According to HISS, C8H18As2O4 (C2/m) has a calculated lowest direct band-gap energy E_dir of 6.131 eV.